| Crystal | Symmetry | Functional | Result |
|---|---|---|---|
| Tl2HfSe3 | P21/m | r2SCAN+rVV10 | electron effective mass along [010] 0.31 mₑ; electron effective mass along [10−1] 1.9 mₑ; electron effective mass at 14° from [101] 8.9 mₑ |
| GdMnTeO6 | C2/c | r2SCAN+U | electron effective mass at 29° from [101] 2.3 mₑ; electron effective mass along [010] 2.8 mₑ; electron effective mass at 5° from [10−1] 8.8 mₑ |
| Rb2AgVS4 | Fddd | r2SCAN+rVV10 | effective electron mass in the a direction 4.1 mₑ; electron effective mass along [010] 4.5 mₑ; electron effective mass m_e* along the c direction 8.4 mₑ |
| MgNiP2O7 | C2 | r2SCAN+U | effective electron mass in the a direction 44 mₑ |
| LaCe2I6 | P-1 | r2SCAN+rVV10 | m_e* (4° from [100]) 19 mₑ |
| tetragonal perovskite potassium niobate | - | r²SCAN | electron effective mass in the ab plane 0.31 mₑ; electron effective mass m_e* along the c direction 15 mₑ |
| chopinite magnesium phosphate | P21/c | r²SCAN | electron effective mass at 9° from [101] 0.49 mₑ; electron effective mass perpendicular to that direction 0.47 mₑ |
| USn2F8 | C2/m | r2SCAN+rVV10 | electron effective mass along [010] 12 mₑ |
| Cs2RbBr3 | P-3m1 | r2SCAN+rVV10 | electron effective mass in the ab plane 0.38 mₑ; electron effective mass m_e* along the c direction 0.39 mₑ |
| Sr2EuTaO6 | R-3 | r²SCAN | electron effective mass in the ab plane 7.3 mₑ; electron effective mass m_e* along the c direction 8.5 mₑ |
| Ba8PN3Br4 | R-3m | r2SCAN+rVV10 | electron effective mass in the ab plane 0.57 mₑ; electron effective mass m_e* along the c direction 0.66 mₑ |
| Ca2ZnFeSi4O12 | C2 | r2SCAN+U | electron effective mass along [10−1] 0.42 mₑ; electron effective mass along [010] 0.44 mₑ; electron effective mass in a direction tilted 23 degrees from the perpendicular to the ab plane 0.45 mₑ |
| C9H21CuIN3 | P-1 | r2SCAN+rVV10 | electron effective mass at 14° from [110] 1.5 mₑ; electron effective mass at 24° from [10−1] 2.8 mₑ; electron effective mass at 25° from [1−10] 3.3 mₑ |
| C13H9NO5 | P-1 | r2SCAN+rVV10 | effective mass of electrons at an angle of 8° to the crystallographic b axis 4.5 mₑ; m_n* at 10° to the bc-plane normal 8.8 mₑ |
| K2NaO(NO2) | I4cm | r²SCAN | electron effective mass in the ab plane 40 mₑ |
| Na2Ag2CdBr6 | C2/m | r2SCAN+rVV10 | electron effective mass at 4° from [101] 0.31 mₑ; electron effective mass along [010] 0.33 mₑ; electron effective mass at 6° from [10−1] 0.35 mₑ |
| TlAuTc2O8 | C2/m | r2SCAN+rVV10 | electron effective mass along [010] 1.4 mₑ; m_e* (8° from [100]) 4.0 mₑ; electron effective mass in a direction tilted 8 degrees from the perpendicular to the ab plane 30 mₑ |
| NaLiCuH3 | P21/m | r²SCAN | electron effective mass at 8° from [101] 0.36 mₑ; electron effective mass along [10−1] 0.84 mₑ; electron effective mass along [010] 0.92 mₑ |
| Ba5Bi3O | I4/mcm | r2SCAN+rVV10 | electron effective mass in the ab plane 1.1 mₑ; electron effective mass m_e* along the c direction 17 mₑ |
| CaY2SnO6 | R-3 | r²SCAN | electron effective mass in the ab plane 0.50 mₑ; electron effective mass m_e* along the c direction 0.39 mₑ |
| K2WO2(P2O7) | C2/c | r²SCAN | electron effective mass at 7° from [101] 46 mₑ |
| RbAs4F13 | I-4 | r²SCAN | electron effective mass in the ab plane 2.0 mₑ; electron effective mass m_e* along the c direction 8.9 mₑ |
| BaAg4Se3 | Cmcm | r²SCAN | effective electron mass in the a direction 0.15 mₑ; electron effective mass m_e* along the c direction 0.19 mₑ; electron effective mass along [010] 0.40 mₑ |
| Ra4PbO5 | I4 | r²SCAN | electron effective mass in the ab plane 0.97 mₑ; electron effective mass m_e* along the c direction 0.54 mₑ |
| CuScSnSe3 | Cmcm | r²SCAN | effective electron mass in the a direction 0.47 mₑ; electron effective mass along [010] 0.55 mₑ; electron effective mass m_e* along the c direction 0.81 mₑ |
| 4H-aluminum nitride | - | r²SCAN | electron effective mass in the ab plane 0.46 mₑ; electron effective mass m_e* along the c direction 0.45 mₑ |
| MnSiF6·6H2O | P-3 | r2SCAN+U+rVV10 | electron effective mass in the ab plane 0.57 mₑ; electron effective mass m_e* along the c direction 0.56 mₑ |
| C2H9B3Cl2N4 | P-1 | r2SCAN+rVV10 | electron effective mass at 23° from the normal to the ac plane 2.5 mₑ; m_e* (21° from [100]) 2.7 mₑ; effective mass m_n* for electrons 14° away from the c axis 5.0 mₑ |
| ordered K0.5Na0.5InBr2 | P2/m | r2SCAN+rVV10 | electron effective mass at 5° from [101] 0.46 mₑ; electron effective mass along [010] 0.72 mₑ; electron effective mass at 2° from [10−1] 1.0 mₑ |
| ZnAl2S4 (zinc thioaluminate) | I-42m | r²SCAN | electron effective mass in the ab plane 0.48 mₑ; electron effective mass m_e* along the c direction 0.46 mₑ |
| GaSb4F13 | I-4 | r²SCAN | electron effective mass in the ab plane 1.5 mₑ; electron effective mass m_e* along the c direction 2.3 mₑ |
| Na2AgNiO4 | P2/m | r2SCAN+U | electron effective mass along [010] 0.82 mₑ; electron effective mass in a direction tilted 11 degrees from the perpendicular to the ab plane 1.5 mₑ; m_e* (11° from [100]) 3.4 mₑ |